Computed values

We ran DFT-PBEsol on ZrAgTeSe (R3m) (external pressure of 8 GPa) and found that its lattice parameter along the a axis is 3.625 Å, its lattice constant c is 21.95 Å, its volumetric mass density is 8.091 g cm⁻³, its mean nearest-neighbour distance is 2.731 Å, its min. Te–1NN distance is 2.851 Å and its d_max from Te to its first coordination shell is 2.872 Å.
When Cd2HgZnS4 (P3m1) is calculated with DFT-PBEsol, the lattice parameter along the a axis is 4.040 Å, the lattice constant c is 13.32 Å, the volumetric mass density is 5.458 g cm⁻³, the mean nearest-neighbour distance is 2.451 Å, the min. Cd–1NN distance is 2.504 Å and the d_max from Cd to its first coordination shell is 2.524 Å.